First-principles data

formula, space group, functional, result
Sr6PtAs2N, P21/c, r2SCAN+rVV10, electron occupation of the 2p subshell per nitrogen atom 4.8; DOS-weighted average of E − E_VBM over occupied N 2p states -2.01 eV
Bi5In2O12, C2/m, DFT (r2SCAN), Bader partial charge averaged over Bi sites 2.12 e; Bader partial charge averaged over In sites 1.95 e; Bader partial charge averaged over O sites -1.21 e